Simulation summary

uncovered Ru(0001) compared with a SiOCH surrogate, methylated amorphous SiO$_2$ carrying 2.8 Si-bound CH$_3$ and 1.4 OH per nm², initial uptake of tricarbonyl(2,3-dimethylbutadiene)ruthenium after the inhibitor aniline (100 Pa; a layer with a one-molecule gap in each cell wherever it stays), precursor at 10 Pa
functional: transition-state theory on optB88-vdW//r2SCAN+rVV10 (no better than guessing on published processes)
remark: r2SCAN+rVV10 missed its lab check on sticking probabilities; first steps on ideal surfaces, not a film's selectivity; one patch of a glass that a learned potential made; the slab may have a lower form; this approach missed its lab check on selectivity; uptake on Ru(0001) may be too high; uptake on SiOCH is rough
decadic logarithm of the uptake rate ratio r(Ru(0001))/r(SiOCH) at 150 °C: 10.5